Computed values

With WC, we obtain for ordered Cd$_{0.75}$Zn$_{0.25}$Te$_{0.5}$S$_{0.5}$ (Pmm2) (remark: doubtful: it includes the strain energy of another functional's geometry) an energy of mixing ΔE$_{mix}$ (reference states: Cd$_{3}$ZnS$_{4}$ and Cd$_{3}$ZnTe$_{4}$, both in space group Pmm2) of 39.32 meV per atom.